Simulation summary

| compound | case | theory | theoretical band gap E_g [eV] | experiment |
|---|---|---|---|---|
| Bi2Te3-type In2Te3 | pressurized to 0.5 GPa | HSE06+D3(BJ) | 0.00 | In2Te3 (ZnS type, F-43m) at ambient pressure: band gap 1.02 eV (298 K) |